Task: estimate the HSE06 hybrid DFT result for LaRhPt (Imma).
Answer: electronic DOS in a window of about ±0.2 eV centered on the Fermi energy 0.558 states/eV per atom

Q: What does DFT (PBEsol) give for Sc3PS2 (Immm) (remark: without LO-TO splitting)?
A: The highest optical phonon frequency at Γ is 365 cm⁻¹.